Computed values

[harmonic transition-state theory on rev-vdW-DF2] SiH4(ads) → SiH3(ads) + H(ads) on Si-terminated PtSi(011) (axes b < a < c) (remark: this method missed its lab check on barriers): log10 of the rate constant of the forward reaction in s⁻¹ at 200 °C = 7.7, log10 of the rate constant of the forward reaction in s⁻¹ at 300 °C = 8.3, log10 of the rate constant of the forward reaction in s⁻¹ at 400 °C = 8.8, log10 of the reverse rate constant in s⁻¹ at 300 °C, per site at unit coverages = -1.8, log10 of the fraction of gas-phase collisions with the surface that lead to reaction at 300 °C = -3.6
[ωB97M-V//ωB97X-D3(BJ)] the gas-phase dissociation VMe2 → VMe + CH3 (remark: not checked against measurements): bond dissociation energy at 0 K = 2.47 eV
[r²SCAN ΔSCF on r²SCAN+rVV10 geometries] distorted cubic TaN(100) without adsorbates, surface Ta atom (bonded to 5 N, and to 2 C of the adsorbate; 0.6 Å below the adsorbate-free surface's top heavy atom) beside intact adsorbed aniline, adsorbed at an areal density of 0.65/nm² (remark: its lab check passed, but had no case like this; the thin slab distorts; the surface is metastable, as it has a lower form; the slab is probably too thin, so it may be 0.4 eV off; its calibration, in a metal, may not carry over): Ta 4f7/2 XPS peak position on a Fermi-referenced binding-energy scale calibrated with one measured line = 23.83 eV
[r²SCAN+rVV10] normal Si-Si bond near the interface between nitrided SiO2 and Si(001), 1.2 Å into the Si from interface 1, total charge 0, reaction: Si-Si + H2O → Si-OH + H-Si (remark: one path at one site in one model; not checked against measurements): relative energy of the initial state (zero: separated neutral site and H2O gas molecule) = -0.60 eV, apparent activation energy relative to the separated neutral site and gas-phase H2O = 1.43 eV, ΔEFS vs. neutral site + H2O(g) = -0.02 eV
[ωB97M-V//ωB97X-D3(BJ)] gaseous InMe3(NHMe2), name: (dimethylamine)trimethylindium (remark: not checked against measurements; the ion is at best metastable; a dipole-bound anion wouldn't show in this basis): EA_ad (anion is a loosely bound fragment complex) = -0.34 eV
[DD-PBE0 on HSE06 geometries] IGZO (space group P2/m, no. 10), Zn-on-Ga antisite (Zn_Ga), Ga and Zn ordered in rows, charge +1, spin 1, about Cs symmetry, nucleus: Zn with 5 O at 1.93 to 2.18 Å, part of the defect, 2.07 Å from the atom with the most spin (remark: the sign means little, as η is near 1): ⁶⁷Zn electric quadrupole coupling e²qQ/h = -19.0 MHz
[one-shot HSE06 on r²SCAN+rVV10 orbitals and geometries] substrate-free HfO2 film 12 cation layers thick, cut parallel to the (100) plane of the antipolar Pbca crystal, 10.0 x 5.2 x 5.0 Å reference cell for hkl, uncovered surfaces (remark: not checked against measurements; the k-mesh can miss a band edge): E_vac − E_CBM(bulk) averaged over both faces = 2.50 eV
[r²SCAN+rVV10] hydrogenated amorphous silicon carbonitride (a-SiCN:H, 39 at.% H, Si36N22C28H54 cell), one NH3 molecule, at the saddle point for passage through one cell's bottleneck, whose centre lies 1.88 Å from the closest atom of the undistorted glass network, closest approach 1.65 Å between H and H (remark: the glass is a bond-switching model; a lower path may be missing): guest harm. vib. freq. (7th highest, glass fixed) = 480 1/cm, guest harm. vib. freq. (8th highest, glass fixed) = 420 1/cm, guest harm. vib. freq. (9th highest, glass fixed) = 290 1/cm, guest harm. vib. freq. (10th highest, glass fixed) = 270 1/cm, guest harm. vib. freq. (11th highest, glass fixed) = 230 1/cm
[RPBE//rev-vdW-DF2] the reaction N2O* → NO* + N* on Ru(0001) precovered with 1.3 PhEt per nm², 1.59 nm² cell, PhEt: ethylbenzene (remark: not checked against measurements): ΔE_rxn (species adsorbed separately) = -1.91 eV
[r²SCAN+rVV10] Cl2 adsorbed on β-Si3N4(0001) with 6.0 OH and 6.0 NH per nm², coverage 0.67 per nm², intact (remark: the surface is metastable, as it has a lower form): surface deformation energy = 0.02 eV, deformation energy of the adsorbate = 0.00 eV, interaction energy (E_int) of the distorted fragments, adsorbate and surface = -0.40 eV, adsorption energy contribution from nonlocal vdW correlation = -0.19 eV, ΔE_ZPE on adsorption = 0.02 eV, highest normal-mode wavenumber of the adsorbate in the harmonic approximation = 529 1/cm
[RPBE//rev-vdW-DF2] Ni2Si (space group Pnma), (102) surface, outer planes as cut: Ni/Ni/Si/Si at depths of 0.0/0.5/0.7/0.8 Å, axes: 5.0 × 3.7 × 7.0 Å (remark: not checked against measurements): vacuum work function = 4.55 eV [expt.: Ni2Si (Pnma): work function = 4.94 eV]
[DD-RSH-CAM] α-aluminium oxide (space group R-3c, no. 167), N-for-O substitution (N_O) (remark: this charge state isn't settled): closest nitrogen–oxygen distance, charge state +5 = 1.23 angstrom, distance of the N atom from the lattice site, charge +5 = 1.55 angstrom, closest nitrogen–oxygen distance, charge state +4 = 1.33 angstrom, distance of the N atom from the lattice site, charge +4 = 1.55 angstrom, closest nitrogen–aluminum distance, charge state 0 = 1.90 angstrom, distance of the N atom from the lattice site, charge 0 = 0.05 angstrom
[PBE0-D3(BJ)//ωB97X-D3(BJ)] the gas-phase dissociative ionization e⁻ + SiF3(NEt2) → SiF3 + NEt2⁺ (rearranged) + 2 e⁻ (remark: not checked against measurements): thermochemical threshold at 0 K = 9.46 eV
[transition-state theory on optB88-vdW//r²SCAN+rVV10 (no better than guessing on published processes)] bare Mo(110) against SiOCH (modelled by methylated amorphous SiO2 with 2.8 Si-CH3 and 1.4 OH per nm²), initial uptake of MoCl5 after the inhibitor ethanol (100 Pa; a layer with a one-molecule gap in each cell wherever it stays), precursor pressure of 10 Pa (remark: r2SCAN+rVV10 missed its lab check on sticking probabilities; first steps on ideal surfaces, not a film's selectivity; one patch of a glass that a learned potential made; the slab may have a lower form; this approach missed its lab check on selectivity; uptake on Mo(110) is rough; uptake on SiOCH is rough): orders of magnitude by which uptake on Mo(110) is faster than on SiOCH at 250 °C = 2.3, orders of magnitude by which uptake on Mo(110) is faster than on SiOCH at 400 °C = 2.9, orders of magnitude by which uptake on Mo(110) is faster than on SiOCH at 550 °C = 3.2
[ωB97M-V//ωB97X-D3(BJ)] gas-phase ligand-exchange reaction SiCl4 + Si2H6 → SiHCl3 + SiH3SiH2Cl: κ_Eckart (highest TS, 100 °C) = 1, κ_Eckart (highest TS, 200 °C) = 1, κ_Eckart (highest TS, 300 °C) = 1, κ_Eckart (highest TS, 400 °C) = 1
[ωB97M-V//ωB97X-D3(BJ)] the gas-phase dissociation AgCl(CO)⁻ → AgCl⁻ + CO (remark: not checked against measurements): ΔE_diss(0 K) = 0.42 eV
[r²SCAN] hexagonal SiC (4H, P6₃mc) with 1.0×10²¹ As atoms/cm³ occupying 2.08% of the Si positions, r2SCAN cell dimensions of the dopant-free crystal, periodic neutral dopants, k site 4-fold coordinated by C, local point group 3m, spin-orbit effects excluded (remark: not checked against measurements; another form is close in energy, and other methods may prefer it): εF − εc for the undoped host with a jellium background at matched electron concentration = 0.332 eV
[r²SCAN] antipolar orthorhombic (Pbca) Hf0.5Zr0.5O2, clamped to the polar phase's (111) plane at +1% biaxial strain, in its own lowest orientation, one quasi-random Hf16Zr16O64 cell (remark: not checked against measurements): energy relative to the polar orthorhombic Pca2_1 film = -7.3 meV per formula unit
[scalar-relativistic MP2] single gas-phase pair of neutral Ir and Hg atoms, lowest state found, head-on (180° c.m. scattering), c.m. energies (remark: not checked against measurements): minimum internuclear distance at a collision energy of 300 eV = 1.035 angstrom
[scalar-relativistic r²SCAN] an isolated pair of neutral Pd and Bi atoms, lowest electronic state found, head-on collision, by centre-of-mass energy (remark: not checked against measurements; lacks spin-orbit coupling, which matters here): minimum internuclear distance at a collision energy of 1 eV = 2.015 angstrom, minimum internuclear distance at a collision energy of 3 eV = 1.921 angstrom, minimum internuclear distance at a collision energy of 10 eV = 1.750 angstrom, minimum internuclear distance at a collision energy of 30 eV = 1.538 angstrom, minimum internuclear distance at a collision energy of 100 eV = 1.273 angstrom
[r²SCAN] In-Zn-O in the amorphous phase (In:Zn at. ratio 1:1), O atom (bonded to 3 In and 1 Zn; 2.91 Å from the defect) at an O vacancy (charge 0; the missing O was bonded to 2 In and 1 Zn; nearest metals In at 1.7 Å, Zn at 2.0 Å, In at 2.2 Å, In at 3.1 Å and Zn at 3.8 Å) (remark: such values missed their lab check; a learned potential made the glass): oxygen-17 quadrupolar coupling C_Q = 1.65 MHz, quadrupolar asymmetry = 0.66
[r²SCAN+rVV10] (110) surface of NiAl with 6.5 terrace Cl per nm², etch step *NiCl + *Cl → NiCl2(g) (the Ni is an adatom, and takes Cl from the terrace), 0.92 nm^2 surface supercell (remark: not checked against measurements; a structure isn't fully relaxed): ΔE_rxn (to adsorbed products) = 0.11 eV, reaction energy to the adsorbed product in its most stable configuration found = -0.20 eV
[ωB97M-V/SMD//B3LYP-D4] TS2 (Si–O bond cleavage, SiO2 model cluster Si(OH)3-OSi(OH)3, aqueous F⁻ etchant), 1 further explicit water, etchant at 1 mol/L, associative path; at this point: Si-O breaks: Wiberg bond index (WBI) for the Si-O bond to the departing group = 0.21, intrinsic atomic orbital (IAO) charge on the Si center = 1.94 e, IAO charge on the leaving O = -1.07 e
[RPBE//r²SCAN+rVV10] H-covered Si(001)-2×1 with rebonded SB steps, reaction BH3(g) + H* → BH2* + H2(g) (exchange with a surface group; the two bonds swap partners) at a surface Si atom that is rebonded to a step, periodic surface cell, 4.73 nm² (remark: not checked against measurements; other bonds change too): ΔE_rxn from the separated reactants to the separated products = -0.49 eV, energy change from separated reactants to products still adsorbed on the surface = -0.48 eV, desorption energy E_des (gaseous product) = -0.01 eV